With r2SCAN+rVV10, we obtain for the etch step F2(g) → F (on the site's neighbour Si) + F (on the site's neighbour Si), with the surface's Si-Si and As-Si parted (the first reaction of F2 near the Si-Si back bond of (*Si)2(*SiH)SiH; doped with As; As in place of a subsurface Si, two bonds from the site) on hydrogen-passivated Si(100)-2×1 surface with one hydrogen atom on each dimer atom (1.18 nm² cell) (remark: for very heavy doping, and the dopant's effect is uncertain by about 0.1 eV; its k-points omit Γ, so the gap may be too wide) a calculated band gap of the thin slab with adsorbed products, including surface states of 0.73 eV.

Calculations on a C atom (in C5HF6O2; bonded to O and 2 C; one of 2 alike) of reacted hexafluoroacetylacetone (enol) (split into C5HF6O2 (on Ga) and H (on O)) on amorphous InGaZnO4 with 6.9 OH per nm² (coverage 0.86 per nm²) with r2SCAN ΔSCF on r2SCAN+rVV10 geometries (remark: not checked against measurements; one small patch, and a learned potential made the glass; the surface is metastable, as it has a lower form; other products may be lower) yield an initial-state part of the C 1s shift (relative to C bonded to O and 2 C in gaseous Hhfac, a mean over 2 such atoms) of -0.35 eV.

With DFT (r2SCAN), we obtain for a single S atom inserted into amorphous TiN (mean over cells, at the highest saddle of the easiest endless path) (remark: a learned potential made the glass) a distance from S to the nearest host atom of 1.94 Å and a coordination number of S of 5.

Calculations on the reaction Al(CH3CH(CH2)CH3)2Cl* → Al(CH3CH(CH2)CH3)Cl* + CH3CH(CH2)CH3* on Al/Cu-terminated θ-CuAl2(101) with harmonic transition-state theory on RPBE//rev-vdW-DF2 yield a decadic logarithm of the forward rate coefficient in s⁻¹ at 200 °C of 6.6, a decadic logarithm of the forward rate coefficient in s⁻¹ at 300 °C of 7.6, a decadic logarithm of the forward rate coefficient in s⁻¹ at 400 °C of 8.3, a log10 of the site-normalized backward rate constant in s⁻¹ at unit coverages, 300 °C of 5.7 and a log10 of the fraction of gas-phase collisions with the surface that lead to reaction at 300 °C of -9.1.

With r2SCAN with half a core hole, we obtain for an O atom (neighbours Ga at 1.83 Å (which has 4 O), Zn at 2.02 Å (4 O), In at 2.09 Å (5 O); 2.58 Å from the defect) at an O vacancy (charge +2; the missing O was bonded to 2 In, 1 Ga and 1 Zn; nearest metals Zn at 2.2 Å, Ga at 2.3 Å, In at 2.5 Å, In at 2.5 Å and Ga at 3.2 Å) in amorphous In-Ga-Zn oxide (In:Ga:Zn = 4:1:1) (1 eV broadening, energy scale calibrated to ZnO's measured peak) (remark: such values missed their lab check; a learned potential made the glass; includes a lasting rearrangement of the glass) an onset energy of the oxygen K-edge NEXAFS spectrum at the 0.25 Mb level of 531.84 eV, an absorption-weighted mean photon energy ⟨E⟩ at the O K edge from 528 to 548 eV of 538.51 eV, a position of the 1st of 2 absorption peaks at the O K edge of 537.4 eV and a hν at the 2nd of 2 O K-edge absorption maxima of 546.0 eV.

Calculations on gaseous Cu(NH3) (name: amminecopper) with G0W0@ωB97X-D3(BJ)//ωB97X-D3(BJ) (remark: not checked against measurements) yield a binding energy of occupied level 7, counted from the highest, with levels of like energy grouped of 18.0 eV and a binding energy of occupied level 8, counted from the highest, with levels of like energy grouped of 29.0 eV.

With r2SCAN+rVV10, we obtain for AlMe2(OiPr) adsorbed on fluorinated bixbyite In2O3(111), with 3.4 bridging F per nm² (coverage 0.56 per nm², intact) (remark: not checked against measurements; counts from the monomer, though the vapour can be largely dimers; at best metastable, as a reacted form is lower in r2SCAN+rVV10) an adsorption energy E_ads (negative = exothermic) of -2.95 eV.

With DLPNO-CCSD(T)/CBS//B3LYP-D4 plus ωB97M-V/SMD solvation, we obtain for Si-Si bond cleavage in SiH2(SiH3)-SiH3 (a cluster model of silicon) by HF in aqueous solution (1 further explicit water, etchant at 1 mol/L, associative path) (remark: this method missed its lab check) a complexation free energy at 25 °C (reactant complex minus separated reactants) of 23.9 kJ mol⁻¹, a ΔG‡(TS1) vs. separated reactants (Si–F formation + H transfer, 25 °C) of 165.9 kJ mol⁻¹, a free-energy change at 25 °C on going from the separated reactants to the second transition state (in which Si–Si breaks and H is transferred) of 165.2 kJ mol⁻¹ and a Gibbs free energy of the product complex relative to the separated reactants at 25 °C of -48.1 kJ mol⁻¹.

Calculations on one impact of a neutral 75 eV Ar atom on fluorinated (-111) surface of monoclinic HfO2 with 18.3 fluorine atoms per square nanometer (incident along the normal, aimed at a point 0.1 Å from the highest Hf atom, on a line that passes 0.54 Å from F 1.8 Å above the top and 0.10 Å from Hf at the top, slab at 0 K, depths below the host's highest atom, negative above it) with r2SCAN molecular dynamics (remark: one trajectory, not a mean) yield a depth z of the projectile 0.7 fs into the simulation of -4.95 Å, a depth z of the projectile 4.1 fs into the simulation of -4.30 Å, a depth z of the projectile 7.5 fs into the simulation of -3.65 Å, a depth z of the projectile 11.1 fs into the simulation of -3.01 Å, a depth z of the projectile 13.5 fs into the simulation of -2.63 Å and a depth z of the projectile 15.3 fs into the simulation of -2.38 Å.

With LAK on r2SCAN geometries, we obtain for an O atom (bonded to 2 In and 2 Zn; 2.88 Å from the defect) at an O vacancy holding one H (charge +1; as H on metal; the missing O was bonded to 1 Ga and 3 Zn; nearest metals Zn at 1.8 Å, Zn at 1.8 Å, Zn at 2.2 Å, Ga at 2.7 Å and Zn at 3.3 Å) in a-InGaZnO (In:Ga:Zn = 1:1:2) (remark: such values missed their lab check; a learned potential made the glass) a C_Q (e²qQ/h) of ¹⁷O of 1.48 MHz.

Calculations on a C atom (in a molecule with no bond to the surface; bonded to 2 H, O and C; one of 3 alike) of intact adsorbed B(OEt)3 on α-cristobalite SiO2 (101) with silanol number αOH = 4.9 nm⁻² (single silanols) (coverage 0.61 per nm²) with HSE06 ΔSCF on r2SCAN+rVV10 geometries (remark: not checked against measurements) yield a core-level C 1s binding-energy shift (relative to C bonded to 2 H, O and C in gaseous B(OEt)3) of 0.45 eV.

Calculations on the first transition state in the aqueous cleavage of the Ge-O bond of Ge(OH)3-OGe(OH)3 (a cluster model of GeO2) by OH⁻ (4 further explicit waters, etchant at 1 mol/L, associative path; at this point: Ge-O forms and H transfer) with B3LYP-D4/C-PCM yield a Ge(central)–O(leaving) bond length of 1.811 Å, an imag. freq. (abs. value) of 754 cm^-1, a forming Ge–O bond distance of 2.058 Å and a ∠(forming bond, bond to LG) of 88 °.

Calculations on the elementary step Rh(acac)(CO)2(ads) → Rh(acac)(CO)(ads) + CO(ads) on C2H5-precovered Rh(111) (5.1 C2H5/nm²) (1.57 nm² cell, acac: acetylacetonate) with optB88-vdW//rev-vdW-DF2 (remark: the same calculation in rev-vdW-DF2 missed its lab check on clean surfaces' barriers) yield an activation energy (Ea) relative to the adsorbed reactant state of 0.27 eV, a transition-state energy referenced to the vapour-phase reactant of -1.39 eV and a change in transition-state energy from the clean surface, with both energies relative to the gas of 1.64 eV.

Calculations on a Si vacancy near the interface of SiO2 on Si(111) (1.5 Å into the Si from interface 2, at a site bonded to 4 Si) with HISS (remark: one site in one model; shallow levels aren't counted; the defect moves or rebonds away from this site; includes a wider rearrangement of the stack; the carrier is trapped on other atoms nearby) yield an equilibrium charge state at EF = E_VBM of Si of 1 e and a stable charge state at the Si CBM of -1 e.

Calculations on an O atom (neighbours Ga at 1.81 Å (which has 4 O), In at 2.11 Å (6 O), In at 2.15 Å (5 O)) in a-InGaZnO (In:Ga:Zn = 2:3:1) (defect-free, quenched sample 8, 1 eV broadening, energy scale calibrated to ZnO's measured peak) with r2SCAN with a full core hole (remark: such values missed their lab check; a learned potential made the glass) yield an onset energy of the oxygen K-edge NEXAFS spectrum at the 0.25 Mb level of 532.15 eV, an absorption-weighted mean photon energy ⟨E⟩ at the O K edge from 528 to 548 eV of 538.27 eV, a position of the 1st of 4 absorption peaks at the O K edge of 533.8 eV, a hν at the 2nd of 4 O K-edge absorption maxima of 538.3 eV, an energy position of peak 3 of 4 in the O K-edge absorption spectrum of 542.0 eV and an E_peak (O K-edge XAS, peak 4 of 4) of 545.3 eV.

With DFT (r2SCAN), we obtain for Al3Ni (Pnma) (cementite-type structure, axes c < a < b, in shear on (010) along [100], other stresses relaxed) a Cauchy shear stress τ under 1.4% shear deformation of 0.96 GPa, a Cauchy shear stress τ under 3.5% shear deformation of 2.37 GPa, a Cauchy shear stress τ under 7% shear deformation of 4.82 GPa, a Cauchy shear stress τ under 10.5% shear deformation of 7.40 GPa, a Cauchy shear stress τ under 14% shear deformation of 9.58 GPa and a Cauchy shear stress τ under 17.5% shear deformation of 11.1 GPa.